In2AlP3 (space group I-4m2) by r²SCAN+rVV10 => elastic shear modulus 39 GPa, Young's modulus (Y) 99 GPa
HfTaN (space group P4/nmm) by r²SCAN => elastic shear modulus 124 GPa, Young's modulus (Y) 317 GPa
La4Si2I3 (space group P-3m1) by r²SCAN+rVV10 => elastic shear modulus 16 GPa, Young's modulus (Y) 40 GPa
La2Sc2Si2O (space group I4/mmm) by GGA-PBEsol => elastic shear modulus 52 GPa, Young's modulus (Y) 130 GPa
LaScS3 (space group Pnma) by r²SCAN => elastic shear modulus 38 GPa, Young's modulus (Y) 99 GPa
CaMnSnO4 (space group Imma) by r²SCAN+U => elastic shear modulus 53 GPa, Young's modulus (Y) 139 GPa
BaTa8O14 (space group Pbam) by r²SCAN => elastic shear modulus 124 GPa, Young's modulus (Y) 309 GPa
chalcopyrite NaPN2 (space group I-42d) by r²SCAN => elastic shear modulus 93 GPa, Young's modulus (Y) 229 GPa